Calculated properties

Task: estimate the DFT (r2SCAN) result for LaPd6In6 (Immm).
Answer: reflectivity (450 nm) 52 %, reflectivity (550 nm) 60 %, reflectivity (633 nm) 60 % and reflectivity (650 nm) 59 %

Q: What does r²SCAN+rVV10 give for Zn2I3Br (Pmm2)?
A: The electron effective mass m* is 0.29 m_e.

Q: What does DFT (r2SCAN) give for monoclinic Mg2ZnGa3 (Cm)?
A: The average Mg Bader charge is 1.55 e, the average Zn Bader charge is -0.23 e and the average Ga Bader charge is -0.96 e.

Task: estimate the DFT (r2SCAN) result for tetragonal Ba3LaZn4 (P4/mmm).
Answer: number of 3d electrons per zinc atom in filled states 10 and band center ε_3d − E_F of occupied Zn states -7.20 eV